## interface of Cd$_{0.375}$Mg$_{0.625}$Se with CdS$_{0.0625}$Se$_{0.9375}$ on GaSb(001)
HSE06 + spin-orbit coupling results
conduction band offset E$_{c}$(CdS$_{0.0625}$Se$_{0.9375}$) − E$_{c}$(Cd$_{0.375}$Mg$_{0.625}$Se): -0.711 eV
valence band offset E$_{v}$(Cd$_{0.375}$Mg$_{0.625}$Se) − E$_{v}$(CdS$_{0.0625}$Se$_{0.9375}$): -0.368 eV
calculated band gap of Cd$_{0.375}$Mg$_{0.625}$Se: 2.491 eV
calculated band gap of CdS$_{0.0625}$Se$_{0.9375}$: 1.412 eV